Calculated properties

With r2SCAN, we obtain for La3Ni4 (Immm, no. 71) a mean Bader basin volume (La) of 23.6 Å³ and a mean Bader basin volume (Ni) of 19.4 Å³.
With r2SCAN+U, we obtain for Sr2MnCrO6 (P4/mmm) a mean Bader charge (Sr) of 1.62 e, a mean Bader charge (Mn) of 2.02 e, a mean Bader charge (Cr) of 2.05 e and a mean Bader charge (O) of -1.22 e.
With r2SCAN, we obtain for Li4BiRhO6 (C2, no. 5) a volume of 10.0 Å³ per atom.
Calculations on Y3Ga3Al2O12 (Ia-3d) with r2SCAN yield a gap slope with pressure of 31.8 meV/GPa, a theoretical gap slope with log volume of -5.72 eV, a theoretical least direct gap slope with log volume of -5.72 eV and a hydrostatic bulk modulus of 180 GPa.
With r2SCAN, we obtain for TiSiAs (P4/nmm) a plasma frequency of 4.55 eV, a rms Fermi velocity of 5.92 ×10⁵ m/s, a resistivity times mean free path of 14.8 ×10⁻¹⁶ Ω m², a lowest plasma frequency of 2.44 eV, a highest plasma frequency of 5.30 eV and a resistivity times mean free path along best axis of 11.1 ×10⁻¹⁶ Ω m².
Calculations on Pd8InSb2 (C2/m, no. 12) with r2SCAN yield a mean Bader basin volume (Pd) of 16.7 Å³, a mean Bader basin volume (In) of 15.4 Å³ and a mean Bader basin volume (Sb) of 17.5 Å³.
With r2SCAN+U, we obtain for Li5CrCl8 (Cmmm, no. 65) a hole mass (along a) of 4.0 m_e, a hole mass (along c) of 5.2 m_e and a hole mass (along b) of 8.6 m_e.
With r2SCAN, we obtain for BaPaUO6 (P-31c, no. 163) a nearest neighbours (U–O) of 2.16 Å, a nearest neighbours (Pa–O) of 2.19 Å and a nearest neighbours (Ba–O) of 2.75 Å.
Calculations on CsHfON (Pca2_1, no. 29) with r2SCAN yield a hole mass (along a) of 1.9 m_e, a hole mass (along c) of 11 m_e and a hole mass (along b) of 13 m_e.
With r2SCAN, we obtain for Hg5O4Br2 (Ibam, no. 72) a theoretical least direct gap of 0.45 eV and a theoretical band gap with spin-orbit coupling of 0.36 eV.
Calculations on PbLuAuS3 (Cmcm, no. 63) with r2SCAN yield a field gradient Vzz (Pb) of 27.9 ×10²¹ V/m², a field gradient's asymmetry (Pb) of 0.33, a field gradient Vzz (Lu) of 10.6 ×10²¹ V/m², a field gradient's asymmetry (Lu) of 0.03, a quadrupole coupling size (Lu) of 895 MHz and a highest NQR line (Lu) of 192 MHz.
Calculations on AgZn3 (P6_3/mmc, no. 194) with r2SCAN yield a states at the Fermi level per eV per atom of its element (Ag 4d) of 0.032 and a states at the Fermi level per eV per atom of its element (Zn 3d) of 0.004.
With r2SCAN+U, we obtain for Cs2NpCl4F2 (I4/mmm, no. 139) a nearest neighbours (Np–F) of 2.09 Å, a nearest neighbours (Np–Cl) of 2.66 Å and a nearest neighbours (Cs–Cl) of 3.67 Å.
Calculations on SnSb2Te3 (P-3m1) with r2SCAN+rVV10 yield a permittivity at 633 nm (ε1) of 9.3 and a permittivity at 633 nm (ε2) of 42.
Calculations on Zr2V3Ni (R-3m) with r2SCAN yield a resistivity times mean free path along worst axis of 20.5 ×10⁻¹⁶ Ω m².
With r2SCAN, we obtain for K3Na2InO4 (P2_1/c, no. 14) an elastic constant (C44) of 13.9 GPa, an elastic constant (C55) of 24.9 GPa, an elastic constant (C66) of 23.8 GPa, an elastic constant (C15) of 3.7 GPa, an elastic constant (C25) of -0.5 GPa and an elastic constant (C35) of 3.1 GPa.
Calculations on Ag6OF4 (Cc) with r2SCAN yield an electron density of states mass of 0.75 m_e, an effective density of conduction states at 300 K of 1.6e+19 per cm³, a distance to the next conduction band of 0.84 eV, a hole mass of 2.7 m_e, a hole density of states mass of 5.5 m_e and an effective density of valence states at 300 K of 3.3e+20 per cm³.
Calculations on Sc4Mo2C3S3 (C2/c, no. 15) with r2SCAN yield a volume of 14.1 Å³ per atom.
With r2SCAN+rVV10, we obtain for CdIn2Po4 (I-4) a theoretical least direct gap of 0.35 eV and a theoretical band gap with spin-orbit coupling of 0.00 eV.
With r2SCAN, we obtain for Ti6ON5 (C2/m, no. 12) a resistivity times mean free path along worst axis of 12.8 ×10⁻¹⁶ Ω m².
With r2SCAN, we obtain for La6Au3N2 (I4/mmm, no. 139) a states at the Fermi level of 1.06 per eV per atom.
With r2SCAN, we obtain for BaPdAl2 (Cmcm, no. 63) an absorption of a small sphere in water (400 to 700 nm) of 26 μm²/μm³ and an absorption of a small sphere in water (700 to 1350 nm) of 7.9 μm²/μm³.
Calculations on Sc3PdSi3 (C2/m, no. 12) with r2SCAN yield a unscreened plasma energy of free electrons of 2.58 eV, a least unscreened plasma energy over polarisations of 2.22 eV, a lowest plasmon of 16.00 eV, a sunlight absorbed by an opaque piece of 49 %, a daylight through a 10 nm film of 28 % and a width of hyperbolic range of 0.00 eV.
Calculations on CaMnAl4 (Pmma) with r2SCAN yield a magnetic moment of 0.41 μB per atom.